DFT results

With transition-state theory on r2SCAN+rVV10 (no better than guessing on published processes), we obtain for the initial uptake of HfCl4 after the inhibitor butylphosphonic acid (100 Pa; a full layer wherever it stays) on (100)-oriented Cu2O carrying 5.6 OH/nm² in bridge sites (simulating copper's native oxide) relative to an amorphous SiO2 substrate carrying 4.1 OH/nm² (precursor partial pressure 10 Pa) (remark: this method missed its lab check on sticking probabilities; first steps on ideal surfaces, not a film's selectivity; one patch of a glass that a learned potential made; the slab has a lower form; this approach missed its lab check on selectivity; uptake on SiO2 may be too high; uptake on oxidised Cu may be too low) a log10 of the uptake rate on oxidised Cu over that on SiO2 at 150 °C of -52.5, a log10 of the uptake rate on oxidised Cu over that on SiO2 at 250 °C of -43.2 and a log10 of the uptake rate on oxidised Cu over that on SiO2 at 350 °C of -36.9.